First-principles data

K3InBr4 (space group I4/mmm, tetragonal), neutral In monovacancy (VIn), 32-atom simulation cell
functional: DFT-PBEsol
remark: doubtful: the moment doesn't fit the electron count, so bands are partly filled on this k-mesh
net μ_spin per cell: 0.522 μB
maximum spin magnetic moment on a single atom: 0.183 μB

wurtz-stannite Cu2HgSiS4, Co dopant on a Hg site (CoHg), 1 out of 4
functional: BEEF-vdW
net μ_spin per cell: 3 μB
maximum spin magnetic moment on a single atom: 2.226 μB